Simulation summary

crystal, space group, case, theory, remark, result
anatase O2Ti, I4_1/amd, "Cu-on-Ti substitution (Cu_Ti), charge 0, spin 3/2, about C2v symmetry, nucleus: O with 1 Cu at 2.02 Å and 2 Ti at 2.10 Å, 2.02 Å from the atom with the most spin", r²SCAN on HSE06 geometries, "a lower, rearranged state exists; in a test radical the isotropic part was over 25% off the all-electron value", isotropic ¹⁷O HFCC -46.2 MHz; anisotropic ¹⁷O hyperfine coupling constant b (A∥ = a + 2b) -36.0 MHz
α-quartz O2Si, -, "Al–F defect pair (Al_Si–F_O), charge -1, spin 1/2, about C1 symmetry, nucleus: O with 1 Si at 1.58 Å and 1 Al at 1.73 Å, 3.31 Å from the atom with the most spin", DD-PBE0 on HSE06 geometries, this charge is never the stable one, isotropic ¹⁷O HFCC -41.7 MHz; anisotropic ¹⁷O hyperfine coupling constant b (A∥ = a + 2b) -2.83 MHz; ¹⁷O quadrupolar coupling constant CQ -4.16 MHz; integrated spin magnetization in the atom's Voronoi volume 0.040 electrons
HfSiO4, I41/amd, "vacancy of Si, charge -1, spin 1/2, about C1 symmetry, nucleus: O with 1 Si at 1.63 Å and 2 Hf at 2.14 to 2.22 Å, 2.65 Å from the atom with the most spin", HSE06, -, isotropic ¹⁷O HFCC -6.96 MHz; anisotropic ¹⁷O hyperfine coupling constant b (A∥ = a + 2b) -3.28 MHz; integrated spin magnetization in the atom's Voronoi volume 0.017 electrons; Ns↑ − Ns↓ in the atom's PAW sphere 0.001 electrons; site-projected net spin of p character (PAW sphere) 0.014 electrons
InGaZnO4, P2/m, "N on O's site next to a vacancy of Zn, Ga and Zn ordered in rows, charge -2, spin 1/2, on the O site with 2 Ga and 2 Zn at a mean 2.03 Å, about Cs symmetry, nucleus: O with 1 Ga at 2.06 Å and 3 In at 2.18 to 2.20 Å, 2.79 Å from the atom with the most spin, mean of 2 alike", DD-PBE0 on HSE06 geometries, -, isotropic ¹⁷O HFCC -8.95 MHz; anisotropic ¹⁷O hyperfine coupling constant b (A∥ = a + 2b) -3.99 MHz; ¹⁷O quadrupolar coupling constant CQ -0.71 MHz; integrated spin magnetization in the atom's Voronoi volume 0.021 electrons
corundum (Al2O3), -, "interstitial Fe (Fe_i), charge +1, spin 3/2, about Ci symmetry, nucleus: O with 4 Al at 1.88 to 2.04 Å and 1 Fe at 2.06 Å, 2.06 Å from the atom with the most spin, mean of 4 alike", r²SCAN on HSE06 geometries, in a test radical the isotropic part was over 25% off the all-electron value, isotropic ¹⁷O HFCC -14.4 MHz; anisotropic ¹⁷O hyperfine coupling constant b (A∥ = a + 2b) -2.54 MHz
zincite (OZn), -, "Ga–vacancy defect pair (Ga_Zn–V_Zn), charge +1, spin 1, about Cs symmetry, nucleus: O with 3 Zn at 2.00 to 2.01 Å, with the most spin, mean of 2 alike", DD-PBE0 on HSE06 geometries, -, isotropic ¹⁷O HFCC -25.8 MHz; anisotropic ¹⁷O hyperfine coupling constant b (A∥ = a + 2b) -62.3 MHz; ¹⁷O quadrupolar coupling constant CQ -13.1 MHz; integrated spin magnetization in the atom's Voronoi volume 0.849 electrons
o-HfO2, Pca2_1, "N-on-O substitution (N_O), charge 0, spin 1/2, on the O site with 3 Hf at a mean 2.10 Å, about C1 symmetry, nucleus: O with 4 Hf at 2.13 to 2.24 Å, 2.78 Å from the atom with the most spin", DD-PBE0 on HSE06 geometries, the electron may be partly the host's own, isotropic ¹⁷O HFCC -10.5 MHz; anisotropic ¹⁷O hyperfine coupling constant b (A∥ = a + 2b) -4.27 MHz; ¹⁷O quadrupolar coupling constant CQ -1.55 MHz; integrated spin magnetization in the atom's Voronoi volume 0.025 electrons
HfO4Zr, Pc, "C–vacancy defect pair (C_O–V_O), polar orthorhombic phase, Hf and Zr in alternate (001) planes, charge +1, spin 1/2, on the O site with 2 Hf and 2 Zr at a mean 2.19 Å and the O site with 2 Hf and 2 Zr at a mean 2.19 Å, about C1 symmetry, nucleus: O with 2 Hf at 2.04 to 2.13 Å and 1 Zr at 2.14 Å, 2.84 Å from the atom with the most spin", r²SCAN on HSE06 geometries, this charge is never the stable one; in a test radical the isotropic part was over 25% off the all-electron value, isotropic ¹⁷O HFCC -11.1 MHz; anisotropic ¹⁷O hyperfine coupling constant b (A∥ = a + 2b) -6.02 MHz
tetragonal rutile O2Sn, -, "N–vacancy defect pair (N_O–V_O), charge +2, spin 1/2, about C2v symmetry, nucleus: O with 3 Sn at 2.06 to 2.08 Å, 2.99 Å from the atom with the most spin, mean of 4 alike", PBEsol on HSE06 geometries, -, isotropic ¹⁷O HFCC -0.06 MHz; anisotropic ¹⁷O hyperfine coupling constant b (A∥ = a + 2b) -2.44 MHz; ¹⁷O quadrupolar coupling constant CQ 6.11 MHz; integrated spin magnetization in the atom's Voronoi volume 0.012 electrons
beta-Ga2O3, C2/m, "C on O's site next to C on O's site, charge -1, spin 1/2, on the O site with 3 Ga at a mean 1.87 Å and the O site with 3 Ga at a mean 1.87 Å, about C2h symmetry, nucleus: O with 3 Ga at 1.85 to 1.94 Å, 3.39 Å from the atom with the most spin, mean of 4 alike", DD-PBE0 on HSE06 geometries, -, isotropic ¹⁷O HFCC -2.12 MHz; anisotropic ¹⁷O hyperfine coupling constant b (A∥ = a + 2b) -1.39 MHz; ¹⁷O quadrupolar coupling constant CQ 5.30 MHz; integrated spin magnetization in the atom's Voronoi volume 0.007 electrons
monoclinic O2Zr, -, "interstitial C (C_i), charge +3, spin 1/2, about C1 symmetry, nucleus: O with 1 C at 1.35 Å and 3 Zr at 2.21 to 2.35 Å, 1.35 Å from the atom with the most spin", DD-PBE0 on HSE06 geometries, this charge is never the stable one, isotropic ¹⁷O HFCC -34.4 MHz; anisotropic ¹⁷O hyperfine coupling constant b (A∥ = a + 2b) -18.1 MHz; ¹⁷O quadrupolar coupling constant CQ -7.56 MHz; integrated spin magnetization in the atom's Voronoi volume 0.099 electrons
Si2N2O, Cmc21, "C on N's site, charge 0, spin 1/2, about C1 symmetry, nucleus: O with 2 Si at 1.62 Å, 2.76 Å from the atom with the most spin", PBEsol on HSE06 geometries, -, isotropic ¹⁷O HFCC -17.8 MHz; anisotropic ¹⁷O hyperfine coupling constant b (A∥ = a + 2b) -3.83 MHz; ¹⁷O quadrupolar coupling constant CQ -4.81 MHz; integrated spin magnetization in the atom's Voronoi volume 0.026 electrons